Calculated properties

r²SCAN on HSE06 geometries predicts that a boron–manganese defect pair (B_Ga–Mn_Ga) in wurtzite gallium mononitride (charge -1, spin 5/2, about C1 symmetry, nucleus: N with 3 Ga at 1.91 Å and 1 Mn at 2.08 Å, 2.08 Å from the atom with the most spin) has a ¹⁴N nuclear quadrupole coupling constant of -1.52 MHz and a spin density integrated over the atom's Voronoi cell of 0.078 electrons.

PBEsol on HSE06 geometries gives Mg on B's site next to Mg on B's site in BN (F-43m) (charge 0, spin 1, about C2v symmetry, nucleus: N with 2 B at 1.46 to 1.47 Å and 2 Mg at 1.86 Å, with the most spin) (remark: probably depends on the cell's size; a mean over unlike nuclei or directions; the sign means little, as η is near 1) a ¹⁴N nuclear quadrupole coupling constant of -2.29 MHz.